Calculated properties

monoclinic Cu2Ga2SeS3 [C2] / HSE / hole Fermi surface complexity factor (HSE06): 1.2 / hole mass m_h along the lowest-mass direction with the HSE06 hybrid functional: 0.43 m_e / HSE06 hole effective mass along the heaviest direction: 1.33 m_e / minimum vertical separation between the two highest valence bands near the VBM (HSE06): 0.06 eV / assured hole Fermi surface complexity factor (HSE06): 1.2 / assured HSE06 hole DOS effective mass: 0.77 m_e
monoclinic CuHg2InSe4 [Cm] / HSE / hole Fermi surface complexity factor (HSE06): 1.1 / hole mass m_h along the lowest-mass direction with the HSE06 hybrid functional: 0.23 m_e / HSE06 hole effective mass along the heaviest direction: 1.54 m_e / minimum vertical separation between the two highest valence bands near the VBM (HSE06): 0.06 eV / assured hole Fermi surface complexity factor (HSE06): 1.1 / assured HSE06 hole DOS effective mass: 0.55 m_e
monoclinic PZT 75/25 (Pb4Zr3TiO12) [Pm] / HSE / hole Fermi surface complexity factor (HSE06): 2.1 / hole mass m_h along the lowest-mass direction with the HSE06 hybrid functional: 0.59 m_e / HSE06 hole effective mass along the heaviest direction: 1.38 m_e / minimum vertical separation between the two highest valence bands near the VBM (HSE06): 0.01 eV / assured hole Fermi surface complexity factor (HSE06): 2.1 / assured HSE06 hole DOS effective mass: 1.23 m_e
orthorhombic Sr2Zn3O5 [Immm] / HSE / hole Fermi surface complexity factor (HSE06): 5.4 / hole mass m_h along the lowest-mass direction with the HSE06 hybrid functional: 0.48 m_e / HSE06 hole effective mass along the heaviest direction: 23.56 m_e / minimum vertical separation between the two highest valence bands near the VBM (HSE06): 0.56 eV / assured hole Fermi surface complexity factor (HSE06): 5.4 / assured HSE06 hole DOS effective mass: 4.05 m_e
rhombohedral SnP2Se6 [R3] / HSE / hole Fermi surface complexity factor (HSE06): 5.4 / hole mass m_h along the lowest-mass direction with the HSE06 hybrid functional: 0.65 m_e / minimum vertical separation between the two highest valence bands near the VBM (HSE06): 0.15 eV / assured hole Fermi surface complexity factor (HSE06): 5.4 / assured HSE06 hole DOS effective mass: 2.96 m_e
AgZn2GaSe4 [I-42m] / HSE / hole Fermi surface complexity factor (HSE06): 1.1 / hole mass m_h along the lowest-mass direction with the HSE06 hybrid functional: 0.67 m_e / HSE06 hole effective mass along the heaviest direction: 0.81 m_e / minimum vertical separation between the two highest valence bands near the VBM (HSE06): 0.00 eV / assured hole Fermi surface complexity factor (HSE06): 1.1 / assured HSE06 hole DOS effective mass: 0.80 m_e
cubic Ag6SnWS8 [F-43m] / HSE / hole Fermi surface complexity factor (HSE06): 4.5 / hole mass m_h along the lowest-mass direction with the HSE06 hybrid functional: 1.70 m_e / HSE06 hole effective mass along the heaviest direction: 1.70 m_e / minimum vertical separation between the two highest valence bands near the VBM (HSE06): 0.01 eV / assured hole Fermi surface complexity factor (HSE06): 4.5 / assured HSE06 hole DOS effective mass: 4.65 m_e
orthorhombic ScInS3 [Cmc21] / HSE / hole Fermi surface complexity factor (HSE06): 1.5 / hole mass m_h along the lowest-mass direction with the HSE06 hybrid functional: 0.34 m_e / HSE06 hole effective mass along the heaviest direction: 1.49 m_e / minimum vertical separation between the two highest valence bands near the VBM (HSE06): 0.30 eV / assured hole Fermi surface complexity factor (HSE06): 1.5 / assured HSE06 hole DOS effective mass: 0.91 m_e